Simulation summary

At the BLYP level, Co₂Pt₂Cu (Imm2) shows a magnetic moment per atom of 0.80 Bohr magnetons per atom.
At the vdW-DF-C09 level, the (110) surface plane of MnPdAl₂ (P4/mmm) (slab thickness = 8.0 Å) shows a magnetic moment per atom of 0.66 Bohr magnetons per atom.
At the PBEsol level, MoFe₂Al (Fm3̄m) (remark: not the ground state) shows a magnetic moment per atom of 0.20 Bohr magnetons per atom.
At the PBEsol+SOC level, the (100) surface of RbGdTe4 (P4/nbm) (10.1 Å film) shows a magnetic moment per atom of 1.16 Bohr magnetons per atom.
According to LDA, the (0001) surface plane of Fe₂Al (P3̄m1) (slab thickness = 5.1 Å) (remark: doubtful) has a magnetic moment per atom of 0.00 Bohr magnetons per atom.
At the HSE06 level, the (112̄0) surface plane of CoPt₂Cu₂ (R3m) (slab thickness = 8.0 Å) shows a magnetic moment per atom of 0.53 Bohr magnetons per atom.
At the WC level, Pd₅Ni (P4/mmm) shows a magnetic moment per atom of 0.31 Bohr magnetons per atom.
At the r2SCAN+rVV10 level, an ultrathin sheet of Zr₂VTe₆ (C2/m) (1 ML) shows a magnetic moment per atom of 0.19 Bohr magnetons per atom.